Calculated properties

- YH3 (space group P-3c1): r2SCAN with spin–orbit coupling valence-band spin splitting 0.00 meV, linear-in-k valence-band spin-splitting parameter 0.00 eV Å, CB spin splitting 0.00 meV, spin-splitting strength α in the conduction band 0.00 eV Å
- LiCaBiCl6 (space group P-31c): r2SCAN with spin–orbit coupling valence-band spin splitting 0.00 meV, linear-in-k valence-band spin-splitting parameter 0.00 eV Å, CB spin splitting 0.00 meV, spin-splitting strength α in the conduction band 0.00 eV Å
- RbSbCl2F2 (space group P2/c): r2SCAN with spin–orbit coupling valence-band spin splitting 0.00 meV, linear-in-k valence-band spin-splitting parameter 0.00 eV Å, CB spin splitting 0.00 meV, spin-splitting strength α in the conduction band 0.00 eV Å
- FrI2F (space group P4/mmm): r2SCAN with spin–orbit coupling valence-band spin splitting 0.00 meV, linear-in-k valence-band spin-splitting parameter 0.00 eV Å, CB spin splitting 0.00 meV, spin-splitting strength α in the conduction band 0.00 eV Å
- alpha′H-Ca2SiO4: r2SCAN with spin–orbit coupling valence-band spin splitting 0.00 meV, linear-in-k valence-band spin-splitting parameter 0.00 eV Å, CB spin splitting 0.00 meV, spin-splitting strength α in the conduction band 0.00 eV Å
- SrTiV2O8 (space group P-3m1): r2SCAN with spin–orbit coupling valence-band spin splitting 0.00 meV, linear-in-k valence-band spin-splitting parameter 0.00 eV Å, CB spin splitting 0.00 meV, spin-splitting strength α in the conduction band 0.00 eV Å
- POBr3 (space group Pnma): r2SCAN with spin–orbit coupling valence-band spin splitting 0.00 meV, linear-in-k valence-band spin-splitting parameter 0.00 eV Å, CB spin splitting 0.00 meV, spin-splitting strength α in the conduction band 0.00 eV Å
- NaOH (space group P21/m): r2SCAN with spin–orbit coupling valence-band spin splitting 0.00 meV, linear-in-k valence-band spin-splitting parameter 0.00 eV Å, CB spin splitting 0.00 meV, spin-splitting strength α in the conduction band 0.00 eV Å
- NH4GaF4 (space group I4/mcm): r2SCAN with spin–orbit coupling valence-band spin splitting 0.00 meV, linear-in-k valence-band spin-splitting parameter 0.00 eV Å, CB spin splitting 0.00 meV, spin-splitting strength α in the conduction band 0.00 eV Å
- CaAsO2Cl (space group P21/m): r2SCAN with spin–orbit coupling valence-band spin splitting 0.00 meV, linear-in-k valence-band spin-splitting parameter 0.00 eV Å, CB spin splitting 0.00 meV, spin-splitting strength α in the conduction band 0.00 eV Å
- CuScOS (space group R-3m): r2SCAN with spin–orbit coupling valence-band spin splitting 0.00 meV, linear-in-k valence-band spin-splitting parameter 0.00 eV Å, CB spin splitting 0.00 meV, spin-splitting strength α in the conduction band 0.00 eV Å
- C10H11NO2 (space group P21): r2SCAN with spin–orbit coupling valence-band spin splitting 2 meV, CB spin splitting 0.00 meV
- KTeOF3 (space group P42/n): r2SCAN with spin–orbit coupling valence-band spin splitting 0.00 meV, linear-in-k valence-band spin-splitting parameter 0.00 eV Å, CB spin splitting 0.00 meV, spin-splitting strength α in the conduction band 0.00 eV Å
- SnSeS (space group Pmn21): r2SCAN with spin–orbit coupling valence-band spin splitting 0.00 meV, linear-in-k valence-band spin-splitting parameter 0.12 eV Å, CB spin splitting 14 meV, spin-splitting strength α in the conduction band 0.40 eV Å
- Li2BaCaP2 (space group P-3m1): r2SCAN with spin–orbit coupling valence-band spin splitting 0.00 meV, linear-in-k valence-band spin-splitting parameter 0.00 eV Å, CB spin splitting 0.00 meV, spin-splitting strength α in the conduction band 0.00 eV Å
- AgInF4 (space group C2/c): r2SCAN with spin–orbit coupling valence-band spin splitting 0.00 meV, linear-in-k valence-band spin-splitting parameter 0.00 eV Å, CB spin splitting 0.00 meV, spin-splitting strength α in the conduction band 0.00 eV Å
- Rb2NaPaSe4 (space group P2/m): r2SCAN with spin–orbit coupling valence-band spin splitting 0.00 meV, linear-in-k valence-band spin-splitting parameter 0.00 eV Å, CB spin splitting 0.00 meV, spin-splitting strength α in the conduction band 0.00 eV Å
- Hg3Ta2(SO4)F10 (space group Fdd2): r2SCAN with spin–orbit coupling valence-band spin splitting 0.00 meV, CB spin splitting 0.00 meV, spin-splitting strength α in the conduction band 0.10 eV Å
- RbCuMgS2 (space group Cmme): r2SCAN with spin–orbit coupling valence-band spin splitting 0.00 meV, linear-in-k valence-band spin-splitting parameter 0.00 eV Å, CB spin splitting 0.00 meV, spin-splitting strength α in the conduction band 0.00 eV Å
- Rb4ZnH6 (space group Cm): r2SCAN with spin–orbit coupling valence-band spin splitting 5 meV, CB spin splitting 6 meV
- RbBePO4 (space group Pna21): r2SCAN with spin–orbit coupling valence-band spin splitting 0.00 meV, CB spin splitting 0.00 meV
- BiCd3GaO6 (space group R3m): r2SCAN with spin–orbit coupling valence-band spin splitting 0.00 meV, CB spin splitting 0.00 meV, spin-splitting strength α in the conduction band 0.07 eV Å
- BSe2 (space group P21/c): r2SCAN with spin–orbit coupling valence-band spin splitting 0.00 meV, linear-in-k valence-band spin-splitting parameter 0.00 eV Å, CB spin splitting 0.00 meV, spin-splitting strength α in the conduction band 0.00 eV Å
- YSc3Se6 (space group P21/m): r2SCAN with spin–orbit coupling valence-band spin splitting 0.00 meV, linear-in-k valence-band spin-splitting parameter 0.00 eV Å, CB spin splitting 0.00 meV, spin-splitting strength α in the conduction band 0.00 eV Å
- Na6O(PO4)Cl (space group F-43m): r2SCAN with spin–orbit coupling valence-band spin splitting 0.00 meV, CB spin splitting 0.00 meV
- Rb4AuHCl2 (space group P2/m): r2SCAN with spin–orbit coupling valence-band spin splitting 0.00 meV, linear-in-k valence-band spin-splitting parameter 0.00 eV Å, CB spin splitting 0.00 meV, spin-splitting strength α in the conduction band 0.00 eV Å
- Sc3SBr7 (space group P3m1): r2SCAN with spin–orbit coupling valence-band spin splitting 9 meV, linear-in-k valence-band spin-splitting parameter 0.14 eV Å, CB spin splitting 0.00 meV
- Cs2PtH6 (space group Fm-3m): r2SCAN with spin–orbit coupling valence-band spin splitting 0.00 meV, linear-in-k valence-band spin-splitting parameter 0.00 eV Å, CB spin splitting 0.00 meV, spin-splitting strength α in the conduction band 0.00 eV Å
- Ba4AsPI2 (space group P2/m): r2SCAN with spin–orbit coupling valence-band spin splitting 0.00 meV, linear-in-k valence-band spin-splitting parameter 0.00 eV Å, CB spin splitting 0.00 meV, spin-splitting strength α in the conduction band 0.00 eV Å
- NASICON-type TlTi2(PO4)3: r2SCAN with spin–orbit coupling valence-band spin splitting 0.00 meV, linear-in-k valence-band spin-splitting parameter 0.00 eV Å, CB spin splitting 0.00 meV, spin-splitting strength α in the conduction band 0.00 eV Å
- K3TlCl4 (space group I4/mmm): r2SCAN with spin–orbit coupling valence-band spin splitting 0.00 meV, linear-in-k valence-band spin-splitting parameter 0.00 eV Å, CB spin splitting 0.00 meV, spin-splitting strength α in the conduction band 0.00 eV Å
- Ba4Nb2O9 (space group P63/m): r2SCAN with spin–orbit coupling valence-band spin splitting 0.00 meV, linear-in-k valence-band spin-splitting parameter 0.00 eV Å, CB spin splitting 0.00 meV, spin-splitting strength α in the conduction band 0.00 eV Å